Calculated properties

* hexagonal Sc3ZnN2 (space group P63/mmc), Co_Zn defect, substitution level 1/8: PBEsol substitution energy E_sub 1.2 eV
* orthorhombic GeSi2 (space group Pmna), B_Si defect (next to 4 Si), substitution level 1/16: PET-OMat-S (machine-learned potential) substitution energy E_sub 0.6 eV
* tetragonal Pd5CuAs (space group P4/mmm), Ge_As defect, substitution level 1/4: SevenNet-l3i5 (machine-learned potential) substitution energy E_sub -0.1 eV
* tetragonal MgNi2P2 (space group I4/mmm), Fe_Ni defect, substitution level 1/10: PBEsol substitution energy E_sub 0.0 eV
* monoclinic ZrTiSe4 (space group P2/m), substitutional vanadium impurity at the Zr site, substitution level 1/4: HSE06+D3(BJ) substitution energy E_sub 2.1 eV
* tetragonal RhPt5 (space group P4/mmm), Cu_Pt defect (site 3 of 3), substitution level 1/45: r²SCAN+SOC (remark: doubtful: it includes the strain energy of another functional's geometry) substitution energy E_sub -0.3 eV
* monoclinic In6AlP3As4 (space group Cm), Sn_As defect (site 4 of 4), substitution level 1/12: PET-MAD-S 1.6 (machine-learned potential) substitution energy E_sub 0.7 eV
* trigonal Au2Cu4Sn3Bi3 (space group P3m1), Pt_Au defect (next to 6 Bi and 2 Cu), substitution level 1/6: PET-MAD-S 1.6 (machine-learned potential) substitution energy E_sub -0.7 eV
* tetragonal Ta2Co (space group I4/mcm), Li_Co defect, substitution level 1/8: HSE06 substitution energy E_sub 2.1 eV
* Sr2PbO4-type cadmium orthostannate, Co_Sn defect, substitution level 1/4: GAM (remark: doubtful: it includes the strain energy of another functional's geometry) substitution energy E_sub 4.4 eV
* rhombohedral InAl3P4 (space group R3m), Ti_In defect, substitution level 1/4: TM (remark: doubtful: it includes the strain energy of another functional's geometry) substitution energy E_sub -0.2 eV
* monoclinic Mg4Pd2Sn5 (space group P2/m), Sb_Sn defect (site 2 of 3), substitution level 1/15: r2SCAN (remark: doubtful) substitution energy E_sub 0.0 eV
* YPt3Ga3 (space group R-3), Gd substituting for Y, 1 in 4: PBEsol substitution energy E_sub 0.2 eV
* tetragonal Ti3B2 (space group P4/mbm), substitutional vanadium impurity at the Ti site (12-fold site), substitution level 1/18: MACE-MPA-0 (machine-learned potential) substitution energy E_sub -0.3 eV
* orthorhombic LiH2OCl (space group Pmma), P_O defect, substitution level 1/8: BLYP (remark: doubtful: it includes the strain energy of another functional's geometry) substitution energy E_sub 5.2 eV
* hexagonal AgAlO2 (silver aluminum oxide) (space group P63/mmc), W_Ag defect, substitution level 1/8: AM05 (remark: doubtful: it includes the strain energy of another functional's geometry) substitution energy E_sub 2.9 eV
* hexagonal YGaO3 (space group P63cm), P_Ga defect, substitution level 1/6: r²SCAN+rVV10 substitution energy E_sub 2.6 eV
* rhombohedral Rb4PtAs2 (space group R-3m), P_As defect, substitution level 1/8: r2SCAN substitution energy E_sub 0.1 eV
* tetragonal NiTeO (space group P4/nmm), Pd_Ni defect, substitution level 1/8: PBEsol substitution energy E_sub 0.6 eV
* Ca3SiO (space group Imma), C substituting for Si, 1 in 6: PET-OMat-S (machine-learned potential) substitution energy E_sub 3.1 eV
* hexagonal Sc3Ru2In3 (space group P-62m), Cd_In defect, substitution level 1/9: PBEsol substitution energy E_sub 0.3 eV
* SnWO5 (space group C2), In substituting for Sn, 1 in 4: r2SCAN substitution energy E_sub 1.8 eV
* hexagonal Hf5Ge3 (space group P63/mcm), W_Hf defect (8-fold site), substitution level 1/20: r²SCAN+rVV10+SOC (remark: doubtful: it includes the strain energy of another functional's geometry) substitution energy E_sub 1.1 eV
* orthorhombic In4Ga4As3Sb5 (space group Pmm2), Se_Sb defect (site 2 of 5), substitution level 1/10: PBEsol (remark: doubtful) substitution energy E_sub -0.4 eV